Calculated properties

Within RPBE, N at the Σ27 (115)[1-10] symmetric tilt grain boundary in fcc Cu (one solute atom per 1.00 nm²) (remark: the same calculation in r2SCAN missed its lab check) is found to have a solute binding energy at the most stable site relative to an interstitial site in bulk Cu, negative if bound of -0.49 eV.